First-principles data

Ni3GeSi(11-20) [P-6m2, no. 187], 5.7 Å film by r2SCAN meta-GGA -> E_surf 1.70 J/m²